LDA on r²SCAN+rVV10 geometries run on unsupported (001) nanosheet comprising 6 cationic layers of t-Hf0.5Zr0.5O2 (P42/nmc), indexed on a 3.6 × 3.6 × 5.2 Å cell, Hf and Zr in alternate planes, with 1 H2O taken up on each face per 26 Å² cell (remark: the same calculation in r2SCAN+rVV10 missed its lab check; the film left that phase as it relaxed, and what it became depends on the search) finished: average adsorption energy E_ads per H2O molecule, referenced to the clean slab (negative if favourable) = -2.481 eV
scalar-relativistic r²SCAN run on an isolated pair of neutral O and Lu atoms, lowest electronic state found, positive if the Lu end is positive finished: μ at 1.1 Å separation = -1.91 D, μ at 1.2 Å separation = -0.84 D, μ at 1.3 Å separation = 0.39 D, μ at 1.4 Å separation = 1.63 D, μ at 1.5 Å separation = 2.75 D
HSE06 run on single F-for-O substitution in an amorphous InGaZnO4 model obtained by cooling at 270 K ps⁻¹, at an O site originally bonded to Zn at 1.87 Å, Zn at 1.98 Å, In at 2.08 Å, In at 2.22 Å (remark: a learned potential made the glass; not checked against measurements; one site in one model; includes a lasting rearrangement of the glass) finished: (+/-) charge transition level below the CBM = -0.67 eV
r²SCAN-D4//ωB97X-D3(BJ) run on the gas-phase dissociative ionization e⁻ + Ru(acac)(CO) → Ru(acac) + CO⁺ + 2 e⁻, acac: acetylacetonato (remark: not checked against measurements; a ground state's spin is unsure) finished: reaction threshold energy from thermochemistry at 0 K = 16.74 eV
HSE06 on r²SCAN geometries run on Ga-site-doped GaN (P63mc, [Ge]/([Ge]+[Ga]) = 2.78%, N_Ge = 1.2×10²¹ cm⁻³), periodic array of neutral dopants, at the undoped r2SCAN lattice, no spin-orbit coupling (remark: not checked against measurements) finished: Fermi energy referenced to the CBM (RBA, dopant-free host, same electron density) = 1.329 eV, g(E_F) of the undoped host in the rigid-band model at equal electron concentration = 2e+21 per eV per cm³
r2SCAN run on non-crystalline In-Zn oxide of metal composition In:Zn = 1:3, O atom (bonded to 2 In and 2 Zn; 2.69 Å from the defect) at interstitial H (charge -1; as a hydroxyl; nearest metals In at 2.3 Å, Zn at 2.4 Å, Zn at 2.6 Å, In at 2.7 Å and Zn at 2.7 Å) (remark: not checked against measurements; a learned potential made the glass; it may ionize in a larger cell; metals trap two of the electrons, and in HSE06 such forms are almost never as stable as charge +1; without the cell's charged background, about 0.2 eV higher per unit of positive charge; with the core hole its sign may differ) finished: initial-state chemical shift of the O 1s binding energy from its mean in the defect-free film = 0.34 eV, initial-state chemical shift of the O 1s XPS binding energy from the same atom's defect-free value = 0.26 eV
HSE06 ΔSCF on r²SCAN+rVV10 geometries run on hydroxyl-terminated MgO(111) with 13.1 bridging OH groups per square nanometer, N atom (in C6H6N; bonded to H and C, and to 3 Mg of the surface; donating 2 H bonds to O) of the adsorbed product of the step OH* + aniline → NHPh* + H2O, coverage 1.09 per nm² (remark: the product may have lower forms) finished: binding energy E_b of the nitrogen 1s level with respect to the vacuum level of the surface without adsorbates (calibrated to one measured line) = 400.06 eV
r²SCAN-D4//ωB97X-D3(BJ) run on gaseous Ni(CO)3(NH3), name: amminetricarbonylnickel (remark: not checked against measurements; the double hybrid and the other functionals disagree) finished: ionisation energy (vertical) = 8.00 eV, adiabatic ionization potential = 7.72 eV